Formula, Space group, Functional, Result
Ni3PtSc2, R-3m, DFT (PBEsol), volume 14.1 Å³/atom
Cu2HgPbS2Se2, Fmm2, PET-OMAD-S (machine-learned potential), volume 23.2 Å³/atom
As4CdMgPb2, I-4, HSE06 hybrid DFT, volume 29.5 Å³/atom
Cu2SSnTe2, Cmc2_1, MACE-MPA-0 (machine-learned potential), shear modulus (Hill average) 13.13 GPa; Young's modulus (Hill average) 35.62 GPa; highest zone-centre vibration of the computed cell 257.8 cm⁻¹; Poisson's ratio (Hill average) 0.357; longitudinal speed of sound in a polycrystal 3.248 km/s; transverse speed of sound in a polycrystal 1.532 km/s